{"formula": "Cu2ZnSnS4", "sg": "I-42m", "case": "Pd substituting for Sn, 1 in 4", "xc": "r²SCAN", "ΔE_sub [eV]": 1.60}
{"formula": "(112̄0)-oriented Ti₂CoNi₂Si₄ surface", "sg": "P3m1", "case": "5.8 Å film", "xc": "GGA-PBEsol", "density of electronic states g(E) within roughly 0.2 eV on either side of the Fermi level [states/eV per atom]": 0.644}
{"formula": "(100)-oriented Sr₂CoPtO₆ surface", "sg": "I4/m", "case": "7.9 Å film", "xc": "HSE", "remark": "doubtful: it includes the strain energy of another functional's geometry", "surface energy [J m⁻²]": 0.89}
{"formula": "Zr₅C₃Sn₂", "sg": "C2/m", "case": "substitutional B impurity at the C site (site 2 of 2), 1 in 9", "xc": "r²SCAN", "length of lattice vector a [Å]": 5.865, "cell length b [Å]": 3.387, "lattice parameter c [Å]": 17.46, "mean dopant-site bond length (CN = 6) [Å]": 2.382, "lattice volume change on a per-atom basis [%]": 0.895}
{"formula": "PdNi₇Ge₄", "sg": "Pm", "case": "substitutional Cu impurity at the Ni site (site 2 of 7), 1 in 14", "xc": "vdW-DF", "density of electronic states g(E) within roughly 0.4 eV on either side of the Fermi level [states/eV per atom]": 0.457}
{"formula": "akermanite Ca₂MgSi₂O₇", "case": "substitutional Cu impurity at the Mg site, 1 in 4", "xc": "GGA-PBEsol", "M_tot per cell [μ_B]": 1, "maximum local spin moment [μ_B]": 0.623}
{"formula": "MgCdHg2Se4", "sg": "I-42m", "case": "Ag substituting for Cd, 1 in 4", "xc": "HSE", "remark": "doubtful: it includes the strain energy of another functional's geometry", "ΔE_sub [eV]": 2.19}
{"formula": "CdI2-type SiS2", "sg": "P-3m1", "case": "Mn substituting for Si, 1 in 9", "xc": "PBEsol+SOC", "M_tot per cell [μ_B]": 3, "maximum local spin moment [μ_B]": 2.830, "largest single-atom μ_orb (magnitude) [μ_B]": 0.006}